[GGA-PBEsol] ordered Cs0.5Rb0.5AgTe [No. 164], same cell size and shape as CsKAg2Te2: min. optical phonon freq. at Γ (imag. as negative) = 39.25 cm⁻¹
[GFN1-xTB (tight binding)] In3P2As [No. 164], uniaxial [0001] strain of +1%: average volume per atom = 20 Å3/atom
[HSE06 hybrid DFT] YLaRbKS4 [No. 10]: B_0 = 42 GPa
[r2SCAN meta-GGA] scrutinyite (PbO2), uniaxial [100] strain of +1%: min. optical phonon freq. at Γ (imag. as negative) = 82.05 cm⁻¹
[GGA-PBEsol] K2Al2Po3Te [Fmm2]: static dielectric constant κ = 11
[HSE06 hybrid DFT] Cd2Mg2SeTe3 [R3m]: calculated direct gap E_g,dir = 1.643 eV
[PET-OMat-S (machine-learned potential)] ZnNiP (zinc nickel phosphide) [No. 216]: average volume per atom = 14 Å3/atom
[GGA-PBEsol] AuZn5 intermetallic [No. 189], ε_biax = -0.5% in the (0001) plane: average volume per atom = 14 Å3/atom